Calculated properties

Task: estimate the r²SCAN result for Pt2Mg3 in No. 71.
Answer: interband ε_2 at 0.5 eV 23, interband ε_2 at 0.75 eV 16, interband ε_2 at 1 eV 14, interband ε_2 at 1.25 eV 16, interband ε_2 at 1.5 eV 12 and interband ε_2 at 2 eV 7.8

Q: What does r²SCAN give for IrRuNb6 in No. 200?
A: The interband ε_2 at 0.5 eV is 51, the interband ε_2 at 0.75 eV is 76, the interband ε_2 at 1 eV is 71, the interband ε_2 at 1.25 eV is 49, the interband ε_2 at 1.5 eV is 46 and the interband ε_2 at 2 eV is 37.

Q: What does r²SCAN give for ZrNb2Ga4 in I4/mmm?
A: The interband ε_2 at 3 eV is 17 and the interband ε_2 at 5 eV is 11.

Q: What does r²SCAN give for Sn4AuPd3Ba2 in No. 115?
A: The interband ε_2 at 3 eV is 5.2 and the interband ε_2 at 5 eV is 6.4.

Q: What does r²SCAN give for Os4TaTi5 in No. 123?
A: The interband ε_2 at 0.5 eV is 42, the interband ε_2 at 0.75 eV is 25, the interband ε_2 at 1 eV is 21, the interband ε_2 at 1.25 eV is 20, the interband ε_2 at 1.5 eV is 21 and the interband ε_2 at 2 eV is 26.

Q: What does r²SCAN give for In2Ag15Ca2 in No. 166?
A: The interband ε_2 at 3 eV is 2.9 and the interband ε_2 at 5 eV is 3.7.

Task: estimate the r²SCAN result for LaMg3 in P63/mmc.
Answer: interband ε_2 at 0.5 eV 82, interband ε_2 at 0.75 eV 51, interband ε_2 at 1 eV 29, interband ε_2 at 1.25 eV 27, interband ε_2 at 1.5 eV 24 and interband ε_2 at 2 eV 21

Q: What does r²SCAN give for La3Mg4In4 in Immm?
A: The interband ε_2 at 3 eV is 9.0 and the interband ε_2 at 5 eV is 4.7.

Q: What does r²SCAN give for Ga2ZnPdSr in No. 119?
A: The interband ε_2 at 0.5 eV is 52, the interband ε_2 at 0.75 eV is 40, the interband ε_2 at 1 eV is 21, the interband ε_2 at 1.25 eV is 18, the interband ε_2 at 1.5 eV is 19 and the interband ε_2 at 2 eV is 15.

Task: estimate the r²SCAN result for Ca3Y3ScS8 in R-3m.
Answer: interband ε_2 at 0.5 eV 6.1, interband ε_2 at 0.75 eV 2.1, interband ε_2 at 1 eV 0.86, interband ε_2 at 1.25 eV 0.59, interband ε_2 at 1.5 eV 0.30 and interband ε_2 at 2 eV 0.49

Task: estimate the r²SCAN result for Zn6Sr2Ba in No. 191.
Answer: interband ε_2 at 3 eV 3.8 and interband ε_2 at 5 eV 3.5

Task: estimate the r²SCAN result for Ag6Pt in No. 166.
Answer: interband ε_2 at 3 eV 5.2 and interband ε_2 at 5 eV 3.5

Q: What does r²SCAN give for Ca2PdCuSb2 in P-6m2?
A: The interband ε_2 at 0.5 eV is 13, the interband ε_2 at 0.75 eV is 11, the interband ε_2 at 1 eV is 5.9, the interband ε_2 at 1.25 eV is 4.4, the interband ε_2 at 1.5 eV is 9.6 and the interband ε_2 at 2 eV is 12.

Task: estimate the r²SCAN result for In9Co2Ba in No. 191.
Answer: interband ε_2 at 0.5 eV 8.6, interband ε_2 at 0.75 eV 31, interband ε_2 at 1 eV 46, interband ε_2 at 1.25 eV 60, interband ε_2 at 1.5 eV 42 and interband ε_2 at 2 eV 27

Q: What does r²SCAN give for Rh4AuAl5 in P4/mmm?
A: The interband ε_2 at 0.5 eV is 40, the interband ε_2 at 0.75 eV is 32, the interband ε_2 at 1 eV is 31, the interband ε_2 at 1.25 eV is 28, the interband ε_2 at 1.5 eV is 23 and the interband ε_2 at 2 eV is 13.

Q: What does r²SCAN give for WZr5 in No. 8?
A: The interband ε_2 at 0.5 eV is 119, the interband ε_2 at 0.75 eV is 68, the interband ε_2 at 1 eV is 41, the interband ε_2 at 1.25 eV is 31, the interband ε_2 at 1.5 eV is 25 and the interband ε_2 at 2 eV is 19.

Q: What does r²SCAN give for AgSr in No. 63?
A: The interband ε_2 at 3 eV is 3.3 and the interband ε_2 at 5 eV is 2.4.

Q: What does r²SCAN give for AuCu6Si2 in No. 12?
A: The interband ε_2 at 3 eV is 15 and the interband ε_2 at 5 eV is 6.5.

Task: estimate the r²SCAN result for In3Pd4Mn in No. 123.
Answer: interband ε_2 at 0.5 eV 32, interband ε_2 at 0.75 eV 9.7, interband ε_2 at 1 eV 5.2, interband ε_2 at 1.25 eV 4.0, interband ε_2 at 1.5 eV 4.9 and interband ε_2 at 2 eV 6.8

Task: estimate the r²SCAN result for In3AgMg2 in No. 25.
Answer: interband ε_2 at 3 eV 6.6 and interband ε_2 at 5 eV 1.5

Task: estimate the r²SCAN result for AuLaN in No. 129.
Answer: interband ε_2 at 0.5 eV 1.6, interband ε_2 at 0.75 eV 2.2, interband ε_2 at 1 eV 1.9, interband ε_2 at 1.25 eV 2.5, interband ε_2 at 1.5 eV 4.7 and interband ε_2 at 2 eV 9.6

Task: estimate the r²SCAN result for ZnGa4Al4 in I4/mmm.
Answer: interband ε_2 at 3 eV 5.4 and interband ε_2 at 5 eV 0.99

Q: What does r²SCAN give for Ru7Sr2B8 in No. 84?
A: The interband ε_2 at 3 eV is 16 and the interband ε_2 at 5 eV is 9.2.

Task: estimate the r²SCAN result for BeW4B3 in No. 25.
Answer: interband ε_2 at 3 eV 14 and interband ε_2 at 5 eV 13

Task: estimate the r²SCAN result for RbB6 in Pm-3m.
Answer: interband ε_2 at 3 eV 3.4 and interband ε_2 at 5 eV 3.1

Q: What does r²SCAN give for Y3InO in I4/mmm?
A: The interband ε_2 at 3 eV is 9.2 and the interband ε_2 at 5 eV is 6.7.

Task: estimate the r²SCAN result for Pb3CuY5 in No. 193.
Answer: interband ε_2 at 0.5 eV 37, interband ε_2 at 0.75 eV 24, interband ε_2 at 1 eV 24, interband ε_2 at 1.25 eV 19, interband ε_2 at 1.5 eV 19 and interband ε_2 at 2 eV 16

Q: What does r²SCAN give for Mg3Gd5 in No. 123?
A: The interband ε_2 at 3 eV is 9.0 and the interband ε_2 at 5 eV is 4.6.

Task: estimate the r²SCAN result for InNb4C2Sb in No. 187.
Answer: interband ε_2 at 3 eV 17 and interband ε_2 at 5 eV 13

Task: estimate the r2SCAN+rVV10 result for SnTiSe4 in No. 12.
Answer: interband ε_2 at 3 eV 7.4 and interband ε_2 at 5 eV 9.2

Task: estimate the r²SCAN result for Hf2MnPt in P4/mmm.
Answer: interband ε_2 at 3 eV 8.6 and interband ε_2 at 5 eV 10

Q: What does r²SCAN give for Al4PtCaGe2 in No. 166?
A: The interband ε_2 at 3 eV is 16 and the interband ε_2 at 5 eV is 9.4.